{"formula": "M'-type yttrium tantalate", "case": "interstitial helium", "xc": "DFT-r2SCAN", "binding energy of a single interstitial He atom [eV]": -1.03, "effective volume of one added helium atom [Å^3]": 2.6, "change in the cell's net magnetic moment due to a single helium interstitial [μB]": 0.00}
{"formula": "hexagonal Ir3Ga (10-10) surface", "sg": "P6_3/mmc, No. 194", "case": "slab: large", "xc": "BEEF-vdW, on RPBE's structures", "O adsorption energy (BEEF-vdW) [eV]": 0.56}